- trigonal HgZn2SeTe2 (P3m1, No. 156): PET-OMat-S (machine-learned potential) elastic constant C44 16.47 GPa, Poisson's ratio (Hill average) 0.310, longitudinal speed of sound in a polycrystal 3.245 km/s, transverse speed of sound in a polycrystal 1.703 km/s, elastic Debye temperature 182.6 K
- trigonal Co2Ga2Sn (P-3m1, No. 164): PET-OMat-S (machine-learned potential) elastic constant C44 41.29 GPa, Poisson's ratio (Hill average) 0.322, longitudinal speed of sound in a polycrystal 4.815 km/s, transverse speed of sound in a polycrystal 2.467 km/s, elastic Debye temperature 331.0 K
- hexagonal ZrNi2Sb (P63/mmc, No. 194): PET-OMat-S (machine-learned potential) elastic constant C44 74.72 GPa, Poisson's ratio (Hill average) 0.316, longitudinal speed of sound in a polycrystal 5.152 km/s, transverse speed of sound in a polycrystal 2.672 km/s, elastic Debye temperature 352.7 K
- trigonal Co4Pt3Ni3 (P3m1, No. 156): PET-OMat-S (machine-learned potential) elastic constant C44 50.97 GPa, Poisson's ratio (Hill average) 0.331, longitudinal speed of sound in a polycrystal 4.875 km/s, transverse speed of sound in a polycrystal 2.449 km/s, elastic Debye temperature 351.1 K
- cubic NiMg3 (Pm-3m, No. 221): LDA elastic constant C44 59.52 GPa, Poisson's ratio (Hill average) 0.283, longitudinal speed of sound in a polycrystal 5.802 km/s, transverse speed of sound in a polycrystal 3.190 km/s, elastic Debye temperature 416.4 K
- hexagonal Fe4C2AsSe (P-6m2, No. 187): MACE-MPA-0 (machine-learned potential) elastic constant C44 4.69 GPa, Poisson's ratio (Hill average) 0.411
- tetragonal ScTaN2O (P4mm, No. 99), at 10 GPa: MACE-MPA-0 (machine-learned potential) elastic constant C44 8.14 GPa, Poisson's ratio (Hill average) 0.356
- tetragonal TaRh2Al5 (I4/mmm, No. 139): PET-OMat-S (machine-learned potential) elastic constant C44 90.59 GPa, Poisson's ratio (Hill average) 0.267, longitudinal speed of sound in a polycrystal 5.851 km/s, transverse speed of sound in a polycrystal 3.298 km/s, elastic Debye temperature 442.9 K
- rhombohedral BaMg2As2O8 (R-3, No. 148): SevenNet-0 (machine-learned potential) elastic constant C44 33.35 GPa, Poisson's ratio (Hill average) 0.226, longitudinal speed of sound in a polycrystal 4.989 km/s, transverse speed of sound in a polycrystal 2.968 km/s, elastic Debye temperature 407.8 K
- tetragonal LiLa2AuO2Te2 (P-4m2, No. 115), on the lattice of LiLa2AuO2Se2: MACE-MPA-0+D3(BJ) (machine-learned potential) elastic constant C44 12.98 GPa, Poisson's ratio (Hill average) 0.400, longitudinal speed of sound in a polycrystal 4.056 km/s, transverse speed of sound in a polycrystal 1.653 km/s, elastic Debye temperature 210.5 K
- 3R-CaGe2: MACE-MPA-0 (machine-learned potential) elastic constant C44 35.77 GPa, Poisson's ratio (Hill average) 0.238, longitudinal speed of sound in a polycrystal 4.940 km/s, transverse speed of sound in a polycrystal 2.897 km/s, elastic Debye temperature 331.3 K
- La5TlSe4 (I4/m): PET-OMat-S (machine-learned potential) elastic constant C44 14.95 GPa, Poisson's ratio (Hill average) 0.296, longitudinal speed of sound in a polycrystal 3.737 km/s, transverse speed of sound in a polycrystal 2.011 km/s, elastic Debye temperature 215.3 K
- Rb2GeBr2I2 (I4/mmm): PET-OMAD-S (machine-learned potential) elastic constant C44 2.42 GPa, Poisson's ratio (Hill average) 0.322, longitudinal speed of sound in a polycrystal 2.444 km/s, transverse speed of sound in a polycrystal 1.253 km/s, elastic Debye temperature 124.0 K
- tetragonal Mn2Hf2CSi2 (I4/mmm, No. 139): PET-OMat-S (machine-learned potential) elastic constant C44 76.92 GPa, Poisson's ratio (Hill average) 0.255, longitudinal speed of sound in a polycrystal 5.692 km/s, transverse speed of sound in a polycrystal 3.264 km/s, elastic Debye temperature 451.1 K
- tetragonal Rb2GeBr4 (I4/mmm, No. 139): PET-MAD-S 1.6 (machine-learned potential) elastic constant C44 4.48 GPa, Poisson's ratio (Hill average) 0.308, longitudinal speed of sound in a polycrystal 2.810 km/s, transverse speed of sound in a polycrystal 1.480 km/s, elastic Debye temperature 148.3 K
- trigonal RuCo2NiGe2 (P3m1, No. 156): PBEsol elastic constant C44 51.63 GPa, Poisson's ratio (Hill average) 0.425, longitudinal speed of sound in a polycrystal 5.233 km/s, transverse speed of sound in a polycrystal 1.886 km/s, elastic Debye temperature 279.8 K
- Cu6Hf2TiAs6 (P-31m): PET-MAD-S 1.6 (machine-learned potential) elastic constant C44 46.45 GPa, Poisson's ratio (Hill average) 0.295, longitudinal speed of sound in a polycrystal 4.703 km/s, transverse speed of sound in a polycrystal 2.534 km/s, elastic Debye temperature 330.4 K
- hexagonal ZrNi2Si (P63/mmc, No. 194): SevenNet-l3i5 (machine-learned potential) elastic constant C44 52.76 GPa, Poisson's ratio (Hill average) 0.361, longitudinal speed of sound in a polycrystal 5.854 km/s, transverse speed of sound in a polycrystal 2.731 km/s, elastic Debye temperature 379.8 K
- trigonal Rb2RuF6 (P-3m1, No. 164), on the lattice of Cs2RuF6: PBEsol elastic constant C44 -0.46 GPa, largest spin moment on one atom 1.266 μB
- tetragonal Ti8NiCd3 (P4/mmm, No. 123): PET-OMat-S (machine-learned potential) elastic constant C44 66.26 GPa, Poisson's ratio (Hill average) 0.316, longitudinal speed of sound in a polycrystal 4.818 km/s, transverse speed of sound in a polycrystal 2.502 km/s, elastic Debye temperature 320.6 K
- tetragonal Cu2CoTiSe4 (I-42m, No. 121): PET-OMat-S (machine-learned potential) elastic constant C44 15.37 GPa, Poisson's ratio (Hill average) 0.415, longitudinal speed of sound in a polycrystal 4.034 km/s, transverse speed of sound in a polycrystal 1.534 km/s, elastic Debye temperature 184.9 K
- BeCu2ZrS4 (I-42m): SevenNet-0 (machine-learned potential) elastic constant C44 20.80 GPa, Poisson's ratio (Hill average) 0.411, longitudinal speed of sound in a polycrystal 5.004 km/s, transverse speed of sound in a polycrystal 1.948 km/s, elastic Debye temperature 248.8 K
- tetragonal RuNiCu3Al5 (P4mm, No. 99): MACE-MPA-0 (machine-learned potential) elastic constant C44 86.51 GPa, Poisson's ratio (Hill average) 0.307, longitudinal speed of sound in a polycrystal 6.131 km/s, transverse speed of sound in a polycrystal 3.238 km/s, elastic Debye temperature 458.1 K
- trigonal TaMoSi3C5 (P3m1, No. 156): PET-OMat-S (machine-learned potential) elastic constant C44 29.48 GPa, Poisson's ratio (Hill average) 0.342, longitudinal speed of sound in a polycrystal 6.969 km/s, transverse speed of sound in a polycrystal 3.412 km/s, elastic Debye temperature 502.4 K
- tetragonal BaCd4GeSi2 (P4/mmm, No. 123): SevenNet-0 (machine-learned potential) elastic constant C44 15.58 GPa, Poisson's ratio (Hill average) 0.379, longitudinal speed of sound in a polycrystal 3.343 km/s, transverse speed of sound in a polycrystal 1.477 km/s, elastic Debye temperature 171.8 K
- tetragonal VNi3Se4 (P-42m, No. 111): PET-OMat-S (machine-learned potential) elastic constant C44 5.22 GPa, Poisson's ratio (Hill average) 0.381, longitudinal speed of sound in a polycrystal 3.074 km/s, transverse speed of sound in a polycrystal 1.349 km/s, elastic Debye temperature 168.4 K
- Co4Cu3 (I4/mmm): EAM (force field) elastic constant C44 89.40 GPa, Poisson's ratio (Hill average) 0.318, longitudinal speed of sound in a polycrystal 5.005 km/s, transverse speed of sound in a polycrystal 2.585 km/s, elastic Debye temperature 382.3 K
- ZrCu2Ga (P63/mmc): PET-MAD-S 1.6 (machine-learned potential) elastic constant C44 66.75 GPa, Poisson's ratio (Hill average) 0.299, longitudinal speed of sound in a polycrystal 5.074 km/s, transverse speed of sound in a polycrystal 2.718 km/s, elastic Debye temperature 365.5 K
- tetragonal Co4CuAl5 (P4/mmm, No. 123): PET-OMat-S (machine-learned potential) elastic constant C44 127.0 GPa, Poisson's ratio (Hill average) 0.260, longitudinal speed of sound in a polycrystal 6.802 km/s, transverse speed of sound in a polycrystal 3.873 km/s, elastic Debye temperature 560.8 K
- LaAuAg (I4mm): MACE-MPA-0 (machine-learned potential) elastic constant C44 1.25 GPa, Poisson's ratio (Hill average) 0.423
- tetragonal Sr2PdCd (P4/mmm, No. 123): PET-MAD-S 1.6 (machine-learned potential) elastic constant C44 17.35 GPa, Poisson's ratio (Hill average) 0.302, longitudinal speed of sound in a polycrystal 3.212 km/s, transverse speed of sound in a polycrystal 1.710 km/s, elastic Debye temperature 185.6 K
- tetragonal ScMnGe (P4/nmm, No. 129): r2SCAN (remark: doubtful) elastic constant C44 65.15 GPa, orbital moment of the most magnetic element 0.009 μB, Poisson's ratio (Hill average) 0.202, longitudinal speed of sound in a polycrystal 5.842 km/s, transverse speed of sound in a polycrystal 3.569 km/s, elastic Debye temperature 448.9 K